First-principles data

Crystal; Space group; Method; Result
Ni₂Ti₃V(PO₄)₆; No. 1; hybrid DFT (HSE06); computed band gap 1.5 eV
ScRh₂Si₃; No. 139; DFT (r2SCAN); volume 16 Å³ per atom
Nb3MoSe8; Pm; hybrid DFT (HSE06); computed band gap 0.4 eV
Rh₂Pd₁₃; No. 2; DFT (r2SCAN); "nearest neighbours (Rh–Rh) 2.69 Å; nearest neighbours (Pd–Pd) 2.73 Å; nearest neighbours (Rh–Pd) 2.73 Å"
C₂H₂O₄Pb (lead formate); No. 19; r2SCAN+rVV10; energy of formation -1.1 eV per atom
FrAm₂Cl₈; No. 12; r2SCAN+rVV10; "nearest neighbours (Am–Cl) 2.74 Å; nearest neighbours (Fr–Cl) 3.51 Å"
KCd₂Zn₂P₃; No. 166; hybrid DFT (HSE06); "computed least direct gap 0.25 eV; computed band gap with spin-orbit coupling 0.22 eV; computed least direct gap with spin-orbit coupling 0.22 eV"
Sr11Ge4N6; P4/nbm; DFT (r2SCAN); "shear modulus 32.8 GPa; Young's modulus 79.8 GPa; Poisson ratio 0.22; density 4.48 g/cm³; hydrostatic bulk modulus 46.7 GPa; universal anisotropy index 0.15"
AgInSn3; C2/m; DFT (r2SCAN); states at Fermi level with spin-orbit coupling 0.42 per eV per atom
CuAl₂ (copper dialuminide); No. 141; DFT (r2SCAN); "reflectance (450 nm) 76 %; reflectance (550 nm) 75 %; reflectance (633 nm) 75 %; reflectance (650 nm) 75 %"
MgTiAu₂; No. 225; DFT (r2SCAN); "absorption of a small sphere in water (400 to 700 nm) 18 μm²/μm³; absorption of a small sphere in water (700 to 1350 nm) 7.8 μm²/μm³"
ScRhZn; No. 63; DFT (r2SCAN); "absorption of a small sphere in water (400 to 700 nm) 17 μm²/μm³; absorption of a small sphere in water (700 to 1350 nm) 6.6 μm²/μm³"